DFT results

With SevenNet-0 (machine-learned potential), we obtain for HfTi2WN4 [Pmm2] (remark: without LO-TO splitting) a top optical phonon of 644 cm⁻¹. With evGW@r²SCAN, we obtain for AgCu₃Cl₄ [I4̄2m, #121] ((001) biaxial strain, ε = -0.8%) a computed band gap of 2.19 eV. Calculations on Mg₃CaH₄N₄ [P2, #3] with GGA-PBEsol yield an elastic Debye temperature of 530.4 K. Calculations on Fe3Co4Ge [P4/mmm] (at 4 GPa) with r²SCAN+rVV10 yield a net moment of 1.96 μB per atom.